Task: estimate the MACE-MPA-0+D3(BJ) (machine-learned potential) result for triclinic AlO5SSbZn2 in #1.
Answer: softest optical mode frequency at q = 0 (negative if unstable) 82.55 1/cm